We ran SevenNet-0+D3(BJ) (machine-learned potential) on O8 Si1 Sn1 Ti2 (Cmm2) and found that its ΔE_f is -2.62 eV atom⁻¹.
We ran DFT-PBEsol on Hf1 N3 Nb1 Zr1 (Imm2) (-2% uniaxial deformation along [100]) and found that its mean density of states in a window of roughly ±0.2 eV centred on E_F is 0.324 states/eV per atom, its E_strain is 5.364 meV per atom and its uniaxial normal stress (compression negative) is -7.694 GPa.
We ran MS2 on Ga1 In3 O6 (R3) (remark: doubtful: it includes the strain energy of another functional's geometry) and found that its ΔE_f is -1.68 eV atom⁻¹.
When Al1 As4 In3 (R3m) is calculated with MACE-MPA-0 (machine-learned potential), the average volume per atom is 28.0 Å3/atom.
We ran PET-OMAD-S (machine-learned potential) on Cd8 S1 Se1 Te6 (Pmm2) (remark: without LO-TO splitting) and found that its highest phonon wavenumber at q = 0 (without LO–TO splitting) is 259 cm-1.
We ran revTPSS on Fe1 Mn1 Ni1 Pt1 (P4mm) (under biaxial strain of -0.8% in the (110) plane) and found that its net spin moment is 1.88 μ_B/atom.
When Hf1 O6 Ru1 Sr2 (C2/m) (under biaxial strain of -0.5% in the (100) plane) is calculated with DFT-PBE, the mean density of states in a window of roughly ±0.2 eV centred on E_F is 0.260 states/eV per atom, the near-E_F spin polarization is -98.15 % and the maximum local spin moment is 1.449 μB.
We ran DFT-PBEsol on Co2 Mo2 Ni1 Si4 (P3m1) (under biaxial strain of -1.5% in the (0001) plane) and found that its lattice constant a is 3.690 angstrom, its lattice constant c is 10.10 angstrom, its calculated density is 6.707 g/cm³, its mean nearest-neighbour distance is 2.302 angstrom, its shortest Si–neighbor distance in the first coordination shell is 2.258 angstrom and its longest Si–neighbour distance in the first coordination sphere is 2.807 angstrom.